| compound | symmetry | case | theory | result |
|---|---|---|---|---|
| CuNi6Co | P4/mmm | +0.8% uniaxial deformation along [001] | EAM (force field) | energy relative to the unstrained cell 0.285 meV/atom; uniaxial stress, positive in tension 1.045 GPa |
| YCuOSe | R3m | - | MACE-MPA-0 (machine-learned potential) | bulk modulus 76 GPa |